DFT results

| crystal | system | functional | remark | result |
|---|---|---|---|---|
| polar o-phase of ZrO2 (Pca2₁) | (011) film, ε_biax = +1%, homogeneous ferroelectric switching, oxygen-crossing path, Pbcm intermediate structure | DFT (PBEsol) | not checked against measurements | switching barrier 137.2 meV per formula unit; spontaneous polarization (half the charge switched along c) 67.6 μC/cm² |
| vacancy-compensated Gd-doped Pca2₁ Hf0.5Zr0.5O2, Gd on 12.5% of cation sites and vacancies on 3.12% of O sites | Hf14Zr14Gd4O62 SQS (one configuration), (001) film strained biaxially by 0%, collective polarization reversal, anions crossing the cation planes, Pbcm-mediated | DFT-LDA | not checked against measurements | switching barrier 164.8 meV per formula unit; energy of the reversed state relative to the start, with the dopants left in place 24.8 meV per formula unit; spontaneous polarization (half the charge switched along c) 71.2 μC/cm² |
| wz-AlN alloyed with P at an anion fraction of 2.08% | mechanically free, Al48PN47 cell, lowest of the unconstrained pathways found for reversing the polarization of 48 formula units | HSE06 on r2SCAN+rVV10 geometries | not checked against measurements | switching barrier 86.8 meV per formula unit |
| wurtzite AlN:Zr with 6.25% cation-site substitution and 2.08% of cation sites vacant for charge compensation | (0001) epitaxial film, biaxial strain of 0%, alloy modelled by one Al44Zr3N48 SQS, spatially uniform P reversal passing through hexagonal BN-like layers | HSE06 on r2SCAN+rVV10 geometries | not checked against measurements | switching barrier 324.9 meV per formula unit |